{"formula": "Ru2Ag3As5 (ruthenium silver arsenide)", "sg": "Cmc2_1, #36", "xc": "r2SCAN+rVV10", "formation energy from the elements [eV/atom]": -0.2}
{"formula": "CoPd6PtSi4", "sg": "P-62m", "xc": "r²SCAN", "formation energy from the elements [eV/atom]": -0.6}
{"formula": "SmCr2Si2", "sg": "I4/mmm", "xc": "r²SCAN", "formation energy from the elements [eV/atom]": -0.6}
{"formula": "CdZnS2", "sg": "Pmn21", "xc": "HSE", "formation energy from the elements [eV/atom]": -0.9}